| compound | space group | system | method | remark | result | experimental value |
|---|---|---|---|---|---|---|
| BaCdSbF | P4/nmm | (100) surface, 9.1 Å film | RPBE | - | E<sub>vac</sub> − E<sub>VBM</sub> 2.99 eV | - |
| willemite-II Si3N4 | I-43d | neutral Si vacancy, 28-atom cell, Si-rich | DFT (PBEsol) | - | energy of formation 10.82 eV | - |
| beta-gallium nitride | - | (110)-oriented surface, film thickness 11.1 Å | DFT (PBE) | - | electron affinity χ 4.15 eV | GaN (P63mc): electron affinity 4.11 eV |
| SrCaSbI | P4/mmm | (110) surface, 13.2 Å film | PBE+D4 | - | E<sub>vac</sub> − E<sub>VBM</sub> 3.55 eV | - |
| Pb2SeS | - | sheet | HSE06@PBE | - | E<sub>vac</sub> − E<sub>VBM</sub> 4.81 eV | - |
| ordered In<sub>0.5</sub>Al<sub>0.5</sub>N | Cm | neutral interstitial In, calculated in a cell of 36 atoms | DFT (PBE) | - | largest displacement of a host atom 1.283 angstrom | - |
| ordered ZnS<sub>0.5</sub>Te<sub>0.5</sub> | R3m | (11-20)-oriented surface, film thickness 6.1 Å | DFT (PBE) | - | E<sub>vac</sub> − E<sub>VBM</sub> 5.48 eV | - |
| aluminum thiophosphate | I-4 | neutral antisite Al on the P sublattice, relative to the pure elements, supercell of 30 atoms | DFT (PBEsol) | - | energy of formation 0.78 eV | - |
| YLa | P3m1 | La-site K (site 1 of 2), K doping level: 7.14% | DFT (PBE) | - | density of states within about 0.4 eV of the Fermi energy 1.558 states/eV per atom | - |
| rutile-type silica | - | (101)-oriented surface, film thickness 11.3 Å | PBE+D4 | - | E<sub>vac</sub> − E<sub>VBM</sub> 7.21 eV | SiO2 (amorphous): ionisation energy 9.4 eV |
| Al<sub>6</sub>GaBP<sub>8</sub> | P-42m | neutral vacant P site (next to 1 B), calculated in a cell of 32 atoms | DFT-LDA | doubtful: the moment doesn't fit the electron count, so bands are partly filled on this k-mesh | total magnetic moment per cell 0.745 μB; highest spin magnetic moment among all atomic sites 0.162 μB | - |
| RuTiO<sub>4</sub> | Cmmm | (010)-oriented surface, film thickness 6.7 Å | r2SCAN meta-GGA | - | work function 5.80 eV | - |
| WVO4 | Cmmm | (100) surface, 10.0 Å film | DFT (PBE) | - | nearest-neighbor distance averaged over all atoms 1.905 angstrom; z<sub>max</sub> − z<sub>min</sub> of the slab's atomic positions 9.153 angstrom; shortest interatomic distance 1.774 angstrom | - |
| B1 magnesium sulfide | - | (001)-oriented surface, film thickness 7.8 Å | DFT (PBEsol) | - | calculated band gap 2.74 eV | - |
| half-Heusler LiInSn | F-43m | (110) surface, 4.7 Å film | DFT (PBE) | doubtful: it includes the strain energy of another functional's geometry | surface energy σ 0.46 J m⁻² | - |
| NiCoMn<sub>2</sub>P<sub>2</sub> | P2<sub>1</sub>/m | - | revPBE | doubtful: it includes the strain energy of another functional's geometry | heat of formation -0.55 eV atom⁻¹ | - |